First-principles data

Calculations on the reaction HfCl4 → HfCl3* + Cl* at a full inhibitor layer of imidazole (bound by imidazole + OH* → C3H3N2* + H2O; 3.3 per nm²) on non-crystalline HfO2 with 6.7 surface OH groups per square nanometer (1.19 nm² cell, gas at 10 Pa) with transition-state theory on rev-vdW-DF2//r2SCAN+rVV10 (remark: not checked against measurements; from a constrained structure, not a true saddle; one patch of a glass that a learned potential made; the product can fall back, so it assumes a further step that takes 1 s; with estimated vibrations) yield a log10(net TOF / s⁻¹) at 150 °C, without competing reactions of -5.9, a log10(net TOF / s⁻¹) at 250 °C, without competing reactions of -4.5 and a log10(net TOF / s⁻¹) at 350 °C, without competing reactions of -3.7.